Computed values

| formula | symmetry | system | functional | remark | calculated smallest direct gap [eV] |
|---|---|---|---|---|---|
| SrTiN2O8 | C2/c | -3.6% biaxial strain in the (100) plane | CAM-B3LYP | - | 7.050 |
| Mg2TlSbN4 | #31 | at the lattice parameters of Mg2InSbN4 | DFT-HSE06 | - | 1.883 |
| CuSc2AlO5 | P3m1 | - | LDA (VWN) | doubtful: the gap is so narrow that the bands may be crossed or inverted | 0.144 |
| KBiHf2O6 | #38 | - | HSE06@PBE | - | 5.393 |
| CaZrO3 | I4/mcm | on the lattice of SrZrO3 | DFT-r2SCAN | - | 4.219 |
| GaSeTe | #1 | - | rMGGAC | - | 1.529 |
| C15H30InN3O3S3 | #2 | under an applied pressure of 1.5 GPa | HSE06+D3 | doubtful: the cell isn't fully relaxed | 4.974 |
| Pb3ZnSe2Te2 | #166 | - | DFT (LDA) | doubtful: the gap is so narrow that the bands may be crossed or inverted | 0.460 |